formula & symmetry & system & method & harmonic average of the effective mass of holes over crystal directions [m0] & E$_{strained}$ − E$_{unstrained}$ [meV/atom] & average in-plane normal stress (+ tensile, − compressive) [GPa] \\
\hline
Ca$_{3}$SiSe & Imma & ε$_{biax}$ = -2% in the (001) plane & r²SCAN & 0.659 & 3.538 & -0.944 \\